Formula; Case; Method; Remark; E_vac(modified) − E_vac(unmodified), each relative to the potential deep in the slab [eV]
α-MoO3(010) (initially bare) at a coverage of 7.0 HBr/nm²; in-plane supercell area: 1.29 nm2; HSE06//r2SCAN+rVV10; "a rebuilt layer, which a real surface needn't reach; the slab may be too thin"; -1.39
a rearranged form of fluorinated α-Al2O3(1-102), with terminal F and bridging F, after replacing 1.6 O per nm² by 2 F each; 1.22 nm² cell; rev-vdW-DF2//r2SCAN+rVV10; a rebuilt layer, which a real surface needn't reach; 1.03
β-Si3N4(0001) with 6.0 OH and 6.0 NH per nm², after adsorbing 0.7 HF per nm²; 1.50 nm² cell; r2SCAN+rVV10; the starting surface has a lower form; -0.65
initially clean monoclinic WO3(001) with 1.8 × 10¹⁴ O atoms per cm² replaced, each by 2 Br atoms; in-plane supercell area: 1.08 nm2; rev-vdW-DF2//r2SCAN+rVV10; -; 0.10